First-principles data

Calculations on Mg2Hg6S5Se3 (space group No. 156) (+2.4% biaxial strain in the (11-20) plane) with r²SCAN yield a strain-induced change in total energy of 6.653 meV atom⁻¹ and a mean in-plane stress (negative in compression) of 1.754 GPa.
With vdW-DF2, we obtain for In5Ga2PSb6 (space group No. 160) (-1% biaxial strain in the (0001) plane) a strain-induced change in total energy of 1.625 meV atom⁻¹ and a mean in-plane stress (negative in compression) of -0.704 GPa.
With SevenNet-l3i5 (machine-learned potential), we obtain for MoWSi4 (space group No. 129) (+1% biaxial strain in the (001) plane) a strain-induced change in total energy of 3.852 meV atom⁻¹ and a mean in-plane stress (negative in compression) of 4.448 GPa.
With PET-OMat-S+D3(BJ) (machine-learned potential), we obtain for KNaBeGeCl6 (space group No. 146) (+2% biaxial strain in the (0001) plane, other dimensions held) (remark: doubtful: it relaxed to a cell whose proportions differ from the given one's by over 8%) a strain-induced change in total energy of 2.318 meV atom⁻¹ and a mean in-plane stress (negative in compression) of 0.634 GPa.
With MACE-MPA-0 (machine-learned potential), we obtain for moganite (SiO2) (+0.8% biaxial strain in the (010) plane) a strain-induced change in total energy of 0.566 meV atom⁻¹ and a mean in-plane stress (negative in compression) of 0.916 GPa.
Calculations on Cd4SeTeS2 (space group No. 38) (+1.6% biaxial strain in the (100) plane, other dimensions held) with PBEsol yield a strain-induced change in total energy of 4.654 meV atom⁻¹ and a mean in-plane stress (negative in compression) of 1.804 GPa.
Calculations on LiCo2SbSe4 (space group I-42m) (-0.5% biaxial strain in the (001) plane) with PET-OMAD-S (machine-learned potential) yield a strain-induced change in total energy of 0.114 meV atom⁻¹ and a mean in-plane stress (negative in compression) of -0.171 GPa.
Calculations on MnRu2Ga (space group No. 166) (+1.5% biaxial strain in the (10-10) plane, other dimensions held) with r²SCAN (remark: doubtful) yield a strain-induced change in total energy of 9.817 meV atom⁻¹.
Calculations on KRbU2O6 (space group No. 225) (+3% uniaxial strain along [111]) with MACE-MPA-0 (machine-learned potential) yield a strain-induced change in total energy of 5.922 meV atom⁻¹ and a uniaxial tensile stress (negative in compression) of 3.888 GPa.
With PET-OMAD-S (machine-learned potential), we obtain for Cd3HgS4 (space group No. 38) (+0.75% biaxial strain in the (010) plane) a strain-induced change in total energy of 0.699 meV atom⁻¹ and a mean in-plane stress (negative in compression) of 0.579 GPa.
Calculations on TaNb4Ru5 (space group No. 10) (+2.4% uniaxial strain along [001], other dimensions held) with PBEsol (remark: doubtful) yield a strain-induced change in total energy of 9.444 meV atom⁻¹.
Calculations on Y3Ni2MnAl3 (space group No. 189) (-2.25% biaxial strain in the (0001) plane, other dimensions held) with MACE-MPA-0 (machine-learned potential) yield a strain-induced change in total energy of 10.34 meV atom⁻¹ and a mean in-plane stress (negative in compression) of -4.043 GPa.
Calculations on H6SeSBr2 (space group No. 160) (+1% biaxial strain in the (0001) plane, other dimensions held) with MACE-MPA-0+D3(BJ) (machine-learned potential) yield a strain-induced change in total energy of 0.461 meV atom⁻¹ and a mean in-plane stress (negative in compression) of 0.421 GPa.
With r2SCAN+D3(BJ), we obtain for Pt5SSe8Te (space group P3m1) (-1% biaxial strain in the (0001) plane) a strain-induced change in total energy of 2.065 meV atom⁻¹ and a mean in-plane stress (negative in compression) of -1.717 GPa.
Calculations on BaVNiP2 (space group No. 119) (+2% biaxial strain in the (001) plane) with PBEsol yield a strain-induced change in total energy of 6.737 meV atom⁻¹ and a mean in-plane stress (negative in compression) of 2.967 GPa.
Calculations on Zr4PtCu (space group No. 97) (-1% biaxial strain in the (100) plane) with MACE-MPA-0 (machine-learned potential) yield a strain-induced change in total energy of 1.468 meV atom⁻¹ and a mean in-plane stress (negative in compression) of -1.199 GPa.